Calculated properties

Crystal & Symmetry & Case & Theory & Vacuum work function [eV] \\
\hline
OV(001) surface & No. 129 & film thickness 8.9 Å & GGA-PBEsol & 3.42 \\